Task: estimate the optB88-vdW result for tetragonal strontium hafnate in No. 140 (+3% (001) biaxial strain, out-of-plane dimension fixed).
Answer: ΔE vs. the undeformed cell 24.80 meV per atom and average in-plane stress (tensile positive) 9.397 GPa

Task: estimate the PET-OMAD-S+D3(BJ) (machine-learned potential) result for Ba1 Bi2 Ca1 Zn1 in No. 36 (+1.5% (001) biaxial strain).
Answer: ΔE vs. the undeformed cell 4.773 meV per atom and average in-plane stress (tensile positive) 1.603 GPa

Task: estimate the rigid-ion Morse (force field) result for Mg2 O3 Zn1 in No. 71 (+1.2% shear, axes [010] and [100]).
Answer: ΔE vs. the undeformed cell 0.467 meV per atom and shear component of the stress tensor 1.331 GPa

Task: estimate the PET-MAD-S 1.6 (machine-learned potential) result for ZnTe in P6422 (+0.75% uniaxial strain along [0001]).
Answer: ΔE vs. the undeformed cell 0.326 meV per atom and stress along the uniaxial loading direction (positive for tension) 0.538 GPa

Task: estimate the BEEF-vdW result for graphite (carbon) in No. 194 (+1.2% shear, axes [11-20] and [0001]) (remark: doubtful: it relaxed to a cell whose proportions differ from the given one's by over 8%).
Answer: ΔE vs. the undeformed cell 0.010 meV per atom and shear component of the stress tensor 0.020 GPa

Task: estimate the PBEsol result for half-Heusler titanium cobalt antimonide (ε_[110] = -1%, uniaxial).
Answer: ΔE vs. the undeformed cell 1.041 meV per atom and stress along the uniaxial loading direction (positive for tension) -2.031 GPa

Task: estimate the LDA result for LiF (lithium fluoride) (-1.6% (110) biaxial strain).
Answer: ΔE vs. the undeformed cell 2.938 meV per atom and average in-plane stress (tensile positive) -3.178 GPa

Task: estimate the r2SCAN result for In2 O6 Ti1 Zn1 in No. 146 (ε_[0001] = -3%, uniaxial).
Answer: ΔE vs. the undeformed cell 5.164 meV per atom and stress along the uniaxial loading direction (positive for tension) -4.859 GPa

Task: estimate the r²SCAN+D3(BJ) result for Pt3SSe2Te3 in P3m1 (+3% uniaxial strain along [1-100]).
Answer: ΔE vs. the undeformed cell 7.051 meV per atom and stress along the uniaxial loading direction (positive for tension) 3.426 GPa

Task: estimate the PET-OMAD-S (machine-learned potential) result for β-gallium oxide in No. 12 (-3% (001) biaxial strain).
Answer: ΔE vs. the undeformed cell 17.95 meV per atom and average in-plane stress (tensile positive) -8.940 GPa

Q: What does vdW-DF2 give for Be2 Hg2 S1 Te3 in No. 25 (-3% (001) biaxial strain)?
A: The ΔE vs. the undeformed cell is 9.677 meV per atom and the average in-plane stress (tensile positive) is -1.671 GPa.

Task: estimate the revTPSS result for Fr2 H3 Rb1 in No. 139 (-3% (100) biaxial strain).
Answer: ΔE vs. the undeformed cell 4.473 meV per atom and average in-plane stress (tensile positive) -0.714 GPa

Task: estimate the PET-OMAD-S+D3(BJ) (machine-learned potential) result for N in P63/mmc (+4.5% uniaxial strain along [11-20]) (remark: doubtful: it relaxed to a cell whose proportions differ from the given one's by over 8%).
Answer: ΔE vs. the undeformed cell 0.721 meV per atom and stress along the uniaxial loading direction (positive for tension) 0.214 GPa

Q: What does PBEsol+D3 give for Br2 Cl1 H1 K4 in No. 10 (+2.25% (001) biaxial strain)?
A: The ΔE vs. the undeformed cell is 1.415 meV per atom and the average in-plane stress (tensile positive) is 0.479 GPa.

Q: What does PBEsol give for rock-salt gallium nitride (ε_[001] = +1%, uniaxial)?
A: The ΔE vs. the undeformed cell is 0.602 meV per atom and the stress along the uniaxial loading direction (positive for tension) is 2.401 GPa.

Q: What does HSE06 give for Fe1 Mn1 Nb4 Ta4 in No. 65 (ε_[010] = +0.8%, uniaxial) (remark: doubtful)?
A: The ΔE vs. the undeformed cell is 0.932 meV per atom.